Simulation summary

We ran r2SCAN ΔSCF on r2SCAN+rVV10 geometries on a surface W atom (bonded to 10 W, and to N, C and Si of the adsorbate; 0.1 Å above the adsorbate-free surface's top heavy atom) beside reacted SiH(NMe2)3 (split into C6H18N3Si (on W) and H (on W)) on bare W(110) (coverage 0.88 per nm²) (remark: its lab check passed, but had no case like this; other products may be lower) and found that its core-level W 4f7/2 binding energy (from the Fermi level, calibrated to one measured line) is 31.44 eV, its core-level W 4f7/2 binding-energy shift (relative to the substrate's own line) is 0.05 eV, its initial-state part of the W 4f7/2 shift (relative to the substrate's own line) is 0.11 eV and its final-state (screening) part of the W 4f7/2 shift (relative to the substrate's own line) is -0.06 eV.